Calculated properties

We ran LAK on r²SCAN geometries on an O atom (neighbours Ga at 1.81 Å (which has 3 O), Zn at 1.95 Å (4 O), In at 2.08 Å (6 O); 3.07 Å from the defect) at an O vacancy holding one H (charge 0; as H on metal; the missing O was bonded to 2 Ga and 1 Zn; nearest metals Ga at 1.7 Å, Ga at 1.8 Å, Zn at 2.0 Å, Zn at 3.8 Å and In at 3.8 Å) in amorphous InGaZnO4 (remark: not checked against measurements; a learned potential made the glass; it may ionize in a larger cell; this form is never the stable one in HSE06) and found that its isotropic hyperfine interaction constant of the ¹⁷O nucleus is -31.3 MHz, its principal value of A(¹⁷O) with the smallest magnitude is -22.7 MHz, its oxygen-17 principal hyperfine parameter A of intermediate magnitude is -23.3 MHz and its principal ¹⁷O hyperfine coupling constant of largest magnitude is -48.1 MHz.